Computed values

At the r²SCAN+D3(BJ) level, Se substituting for Br in anti-K2NiF4-type K4OBr2 (1 in 10) shows a total spin magnetic moment of the cell of 1 μB and a maximum site-projected spin moment of 0.211 μB. At the PBEsol+D3 level, Pb substituting for Ga (site 3 of 8) in ordered GaTe0.5Se0.375S0.125 (P1, No. 1) (1 in 16) (remark: doubtful: the moment doesn't fit the electron count, so bands are partly filled on this k-mesh) shows a total spin magnetic moment of the cell of 0.575 μB and a maximum site-projected spin moment of 0.077 μB. According to PBEsol, Cu substituting for Mg (site 1 of 2) in β-MgMoO4 (C2/m) (1 in 4) has a total spin magnetic moment of the cell of 1 μB and a maximum site-projected spin moment of 0.626 μB. According to rSCAN, Sc substituting for Ca in cubic antiperovskite Ca3GeO (Pm-3m) (1 in 24) (remark: doubtful) has a total spin magnetic moment of the cell of 0.249 μB and a maximum site-projected spin moment of 0.117 μB. At the PBEsol level, a neutral Mg monovacancy (site 2 of 3) in ordered Mg0.625Zn0.375O (P2/m, No. 10) (32-atom cell) (remark: doubtful: the moment doesn't fit the electron count, so bands are partly filled on this k-mesh) shows a total spin magnetic moment of the cell of 1.881 μB and a maximum site-projected spin moment of 0.203 μB. According to SCAN+rVV10, Ba substituting for Y in YVO3 (Pnma) (25% Ba) has a total spin magnetic moment of the cell of 7 μB and a maximum site-projected spin moment of 1.738 μB. According to HSE06, Co substituting for vanadium in mcbirneyite (Cu3V2O8) (1 in 4) (remark: doubtful) has a total spin magnetic moment of the cell of 2 μB and a maximum site-projected spin moment of 2.660 μB. At the DD-r²SCANH level, Ni substituting for N in platinum nitride PtN2 (Pa-3, No. 205) (1 in 16) shows a total spin magnetic moment of the cell of 1 μB and a maximum site-projected spin moment of 0.644 μB.